Calculated properties

* amorphous 2:2:1 indium-gallium-zinc oxide, O atom (bonded to 2 In and 1 Ga; 3.73 Å from the defect) at interstitial H (charge -1; as a hydroxyl; nearest metals Ga at 2.3 Å, In at 2.7 Å, Ga at 2.9 Å, In at 2.9 Å and Ga at 2.9 Å): LAK on r2SCAN geometries (remark: such values missed their lab check; a learned potential made the glass; metals trap two of the electrons, and in HSE06 such forms are almost never as stable as charge +1) ¹⁷O quadrupole coupling constant (C_Q) 4.21 MHz
* amorphous 1:3:6 indium-gallium-zinc oxide, O atom (bonded to 4 Zn; 2.51 Å from the defect) at an O vacancy holding two H (charge 0; as two H on metals; the missing O was bonded to 1 Ga and 3 Zn; nearest metals Ga at 1.9 Å, Zn at 2.0 Å, Zn at 2.0 Å, Zn at 2.3 Å and Ga at 3.4 Å): r2SCAN (remark: such values missed their lab check; a learned potential made the glass) ¹⁷O quadrupole coupling constant (C_Q) -3.06 MHz, EFG asymmetry parameter η 0.51
* amorphous In-Ga mixed oxide with a molar In-to-Ga ratio of 2:1, O atom (bonded to 1 In and 2 Ga; 2.85 Å from the defect) at an O vacancy holding one H (charge +1; as H on metal; the missing O was bonded to 1 In and 2 Ga; nearest metals Ga at 2.1 Å, Ga at 2.5 Å, In at 3.1 Å, Ga at 3.2 Å and Ga at 3.6 Å): r2SCAN (remark: such values missed their lab check; a learned potential made the glass) ¹⁷O quadrupole coupling constant (C_Q) 5.64 MHz, EFG asymmetry parameter η 0.18
* amorphous 1:3:2 indium-gallium-zinc oxide, O atom (bonded to 2 In, 1 Ga and 1 Zn; 3.86 Å from the defect) at an O vacancy (charge 0; the missing O was bonded to 1 In, 1 Ga and 1 Zn; nearest metals Zn at 1.7 Å, In at 2.0 Å, Ga at 2.6 Å, Zn at 3.2 Å and Ga at 3.6 Å): r2SCAN (remark: such values missed their lab check; a learned potential made the glass) ¹⁷O quadrupole coupling constant (C_Q) -3.90 MHz, EFG asymmetry parameter η 0.81
* amorphous 4:1:1 indium-gallium-zinc oxide, O atom (bonded to 3 In; 3.61 Å from the defect) at an O vacancy holding one H (charge +1; as H on metal; the missing O was bonded to 2 In and 1 Ga; nearest metals In at 2.0 Å, In at 2.2 Å, Ga at 2.9 Å, In at 3.3 Å and In at 3.9 Å): HSE06 on r2SCAN geometries (remark: such values missed their lab check; a learned potential made the glass; includes a lasting rearrangement of the glass) ¹⁷O quadrupole coupling constant (C_Q) 5.83 MHz
* amorphous Ga-Zn oxide (Ga:Zn = 1:5), O atom (bonded to 4 Zn; 3.13 Å from the defect) at an O vacancy (charge 0; the missing O was bonded to 4 Zn; nearest metals Zn at 1.6 Å, Zn at 1.7 Å, Zn at 1.7 Å, Zn at 1.9 Å and Zn at 3.7 Å): r2SCAN (remark: such values missed their lab check; a learned potential made the glass; the sign means little, as η is near 1) ¹⁷O quadrupole coupling constant (C_Q) -2.05 MHz, EFG asymmetry parameter η 0.91
* amorphous In-Ga oxide (In:Ga = 3:1), O atom (bonded to 3 In and 1 Ga; 2.67 Å from the defect) at an O vacancy holding one H (charge -1; as H on metal; the missing O was bonded to 3 In and 1 Ga; nearest metals Ga at 1.3 Å, In at 1.7 Å, In at 2.6 Å, In at 2.6 Å and In at 3.7 Å): LAK on r2SCAN geometries (remark: such values missed their lab check; a learned potential made the glass; metals trap two of the electrons, and in HSE06 such forms are almost never as stable as charge +1) ¹⁷O quadrupole coupling constant (C_Q) 3.10 MHz
* amorphous 4:2:3 indium-gallium-zinc oxide, O atom (bonded to 3 In and 1 Ga; 3.04 Å from the defect) at interstitial H (charge -1; as a hydroxyl; nearest metals In at 2.3 Å, In at 2.5 Å, Zn at 2.5 Å, In at 2.6 Å and In at 2.8 Å): LAK on r2SCAN geometries (remark: such values missed their lab check; a learned potential made the glass; metals trap two of the electrons, and in HSE06 such forms are almost never as stable as charge +1) ¹⁷O quadrupole coupling constant (C_Q) -1.74 MHz
* amorphous In-Ga-Zn oxide (In:Ga:Zn = 1:1:2), O atom (bonded to 2 In and 2 Zn at 2.01 to 2.31 Å), defect-free, quenched sample 4: r2SCAN (remark: such values missed their lab check; a learned potential made the glass; the sign means little, as η is near 1) ¹⁷O quadrupole coupling constant (C_Q) -3.02 MHz, EFG asymmetry parameter η 0.96
* amorphous In-Ga-Zn oxide (In:Ga:Zn = 2:1:1), O atom (bonded to 1 In and 2 Ga; 2.95 Å from the defect) at an O vacancy holding one H (charge +1; as H on metal; the missing O was bonded to 1 In, 1 Ga and 1 Zn; nearest metals Ga at 1.7 Å, Zn at 2.1 Å, In at 2.1 Å, In at 3.6 Å and In at 3.8 Å): LAK on r2SCAN geometries (remark: such values missed their lab check; a learned potential made the glass) ¹⁷O quadrupole coupling constant (C_Q) 4.29 MHz
* amorphous InGaZnO4 (cooled at 3 K/ps), O atom (bonded to 1 In and 3 Zn; 3.50 Å from the defect) at interstitial H (charge +1; as a hydroxyl; nearest metals Zn at 2.4 Å, Zn at 2.4 Å, In at 2.5 Å, Ga at 2.6 Å and Ga at 2.9 Å): r2SCAN (remark: such values missed their lab check; a learned potential made the glass; includes a lasting rearrangement of the glass; the sign means little, as η is near 1) ¹⁷O quadrupole coupling constant (C_Q) -2.14 MHz, EFG asymmetry parameter η 0.97
* amorphous 2:1:2 indium-gallium-zinc oxide, O atom (bonded to 2 In, 1 Ga and 1 Zn; 3.57 Å from the defect) at interstitial H (charge +1; as a hydroxyl; nearest metals Zn at 2.4 Å, In at 2.5 Å, Ga at 2.5 Å, Ga at 2.5 Å and Zn at 2.6 Å): HSE06 on r2SCAN geometries (remark: such values missed their lab check; a learned potential made the glass; the sign means little, as η is near 1) ¹⁷O quadrupole coupling constant (C_Q) -2.38 MHz
* amorphous In-Zn mixed oxide with a molar In-to-Zn ratio of 5:1, O atom (bonded to 3 In; 3.25 Å from the defect) at an O vacancy holding one H (charge -1; as H on metal; the missing O was bonded to 3 In; nearest metals In at 1.9 Å, In at 2.0 Å, In at 2.4 Å, In at 2.7 Å and Zn at 4.0 Å): r2SCAN (remark: such values missed their lab check; a learned potential made the glass; the structure isn't a minimum in HSE06; it may ionize in a larger cell; metals trap two of the electrons, and in HSE06 such forms are almost never as stable as charge +1) ¹⁷O quadrupole coupling constant (C_Q) 5.04 MHz, EFG asymmetry parameter η 0.55
* amorphous Ga-Zn mixed oxide with a molar Ga-to-Zn ratio of 2:1, O atom (bonded to 2 Ga and 1 Zn; 3.03 Å from the defect) at interstitial H (charge -1; as a hydroxyl; nearest metals Zn at 2.6 Å, Zn at 2.6 Å, Zn at 2.6 Å, Zn at 2.7 Å and Zn at 2.7 Å): r2SCAN (remark: such values missed their lab check; a learned potential made the glass; metals trap two of the electrons, and in HSE06 such forms are almost never as stable as charge +1; includes a lasting rearrangement of the glass; the sign means little, as η is near 1) ¹⁷O quadrupole coupling constant (C_Q) 3.71 MHz, EFG asymmetry parameter η 0.93
* amorphous Ga2O3 (a-Ga2O3), O atom (bonded to 3 Ga at 1.85 to 1.90 Å) (the higher in coupling of 2 such), quenched, defect-free, sample ID 3: LAK on r2SCAN geometries (remark: such values missed their lab check; a learned potential made the glass) ¹⁷O quadrupole coupling constant (C_Q) 5.06 MHz
* amorphous In-Ga-Zn oxide (In:Ga:Zn = 3:2:1), O atom (bonded to 3 In and 1 Ga; 3.96 Å from the defect) at interstitial H (charge +1; as a hydroxyl; nearest metals In at 2.6 Å, Ga at 2.6 Å, In at 2.8 Å, In at 3.1 Å and In at 3.1 Å): HSE06 on r2SCAN geometries (remark: such values missed their lab check; a learned potential made the glass; includes a lasting rearrangement of the glass) ¹⁷O quadrupole coupling constant (C_Q) 1.82 MHz
* amorphous 10:1:1 indium-gallium-zinc oxide, O atom (bonded to 3 In; to 4 In without the defect; 3.00 Å from the defect) at an O vacancy (charge +2; the missing O was bonded to 2 In and 1 Ga; nearest metals In at 2.0 Å, In at 2.2 Å, Ga at 2.3 Å, In at 3.6 Å and Zn at 3.8 Å): LAK on r2SCAN geometries (remark: such values missed their lab check; a learned potential made the glass; includes a lasting rearrangement of the glass) ¹⁷O quadrupole coupling constant (C_Q) 4.70 MHz
* amorphous In-Ga mixed oxide with a molar In-to-Ga ratio of 1:1, O atom (bonded to 1 In and 2 Ga at 1.85 to 2.10 Å), quenched, defect-free, sample ID 3: HSE06 on r2SCAN geometries (remark: such values missed their lab check; a learned potential made the glass) ¹⁷O quadrupole coupling constant (C_Q) 5.82 MHz
* amorphous In-Ga mixed oxide with a molar In-to-Ga ratio of 1:2, O atom (bonded to 2 In and 2 Ga at 1.82 to 2.62 Å), quenched, defect-free, sample ID 2: HSE06 on r2SCAN geometries (remark: such values missed their lab check; a learned potential made the glass; the sign means little, as η is near 1) ¹⁷O quadrupole coupling constant (C_Q) 3.53 MHz
* amorphous Ga-Zn mixed oxide with a molar Ga-to-Zn ratio of 5:1, O atom (bonded to 2 Ga and 1 Zn; 2.77 Å from the defect) at an O vacancy holding two H (charge +2; as one H on metal and a hydroxyl; the missing O was bonded to 2 Ga and 2 Zn; nearest metals Ga at 1.8 Å, Zn at 2.2 Å, Ga at 2.3 Å, Zn at 2.5 Å and Ga at 3.2 Å): LAK on r2SCAN geometries (remark: such values missed their lab check; a learned potential made the glass) ¹⁷O quadrupole coupling constant (C_Q) 5.33 MHz
* amorphous In-Zn mixed oxide with a molar In-to-Zn ratio of 1:3, O atom (bonded to 4 Zn; 2.58 Å from the defect) at an O vacancy holding one H (charge +1; as H on metal; the missing O was bonded to 1 In and 3 Zn; nearest metals Zn at 1.9 Å, In at 2.1 Å, Zn at 2.3 Å, Zn at 2.8 Å and Zn at 3.2 Å): LAK on r2SCAN geometries (remark: such values missed their lab check; a learned potential made the glass) ¹⁷O quadrupole coupling constant (C_Q) -1.89 MHz
* amorphous In-Zn mixed oxide with a molar In-to-Zn ratio of 1:2, O atom (bonded to 3 In and 1 Zn; 3.54 Å from the defect) at an O vacancy (charge 0; the missing O was bonded to 2 In and 3 Zn; nearest metals Zn at 2.0 Å, In at 2.0 Å, Zn at 2.1 Å, In at 2.2 Å and Zn at 2.5 Å): LAK on r2SCAN geometries (remark: such values missed their lab check; a learned potential made the glass; it may ionize in a larger cell) ¹⁷O quadrupole coupling constant (C_Q) 1.61 MHz
* amorphous In-Zn mixed oxide with a molar In-to-Zn ratio of 1:1, O atom (bonded to 2 In and 1 Zn; 2.39 Å from the defect) at interstitial H (charge -1; as a hydroxyl; nearest metals Zn at 2.4 Å, Zn at 2.6 Å, Zn at 2.7 Å, Zn at 2.7 Å and Zn at 2.9 Å): r2SCAN (remark: such values missed their lab check; a learned potential made the glass; it may ionize in a larger cell; metals trap two of the electrons, and in HSE06 such forms are almost never as stable as charge +1; includes a lasting rearrangement of the glass) ¹⁷O quadrupole coupling constant (C_Q) 5.30 MHz, EFG asymmetry parameter η 0.81
* amorphous In-Ga mixed oxide with a molar In-to-Ga ratio of 1:5, O atom (bonded to 3 Ga; 3.95 Å from the defect) at interstitial H (charge -1; as a hydroxyl; nearest metals Ga at 2.4 Å, Ga at 2.4 Å, In at 2.5 Å, In at 2.6 Å and Ga at 3.0 Å): LAK on r2SCAN geometries (remark: such values missed their lab check; a learned potential made the glass; metals trap two of the electrons, and in HSE06 such forms are almost never as stable as charge +1) ¹⁷O quadrupole coupling constant (C_Q) 5.84 MHz
* amorphous 5:1:3 indium-gallium-zinc oxide, O atom (bonded to 2 In and 2 Zn; to 3 In and 1 Zn without the defect; 1.59 Å from the defect) at an O vacancy holding one H (charge +1; as H on metal; the missing O was bonded to 3 In and 1 Zn; nearest metals Zn at 1.6 Å, In at 2.1 Å, In at 2.6 Å, Zn at 3.0 Å and In at 3.0 Å): LAK on r2SCAN geometries (remark: such values missed their lab check; a learned potential made the glass) ¹⁷O quadrupole coupling constant (C_Q) 3.78 MHz
* amorphous 3:1:2 indium-gallium-zinc oxide, O atom (bonded to 1 In and 2 Zn at 1.90 to 1.99 Å), quenched, defect-free, sample ID 7: LAK on r2SCAN geometries (remark: such values missed their lab check; a learned potential made the glass) ¹⁷O quadrupole coupling constant (C_Q) 3.40 MHz
* amorphous In2O3 (a-In2O3), O atom (bonded to 3 In at 2.03 to 2.22 Å), quenched, defect-free, sample ID 1: r2SCAN with semicore states (remark: such values missed their lab check; a learned potential made the glass) ¹⁷O quadrupole coupling constant (C_Q) 2.35 MHz
* amorphous Ga-Zn mixed oxide with a molar Ga-to-Zn ratio of 1:2, O atom (bonded to 1 Ga and 2 Zn; 1.70 Å from the defect) at interstitial H (charge +1; as a hydroxyl; nearest metals Ga at 2.4 Å, Zn at 2.5 Å, Zn at 2.5 Å, Zn at 2.6 Å and Zn at 2.8 Å): r2SCAN (remark: such values missed their lab check; a learned potential made the glass; includes a lasting rearrangement of the glass) ¹⁷O quadrupole coupling constant (C_Q) 3.76 MHz, EFG asymmetry parameter η 0.32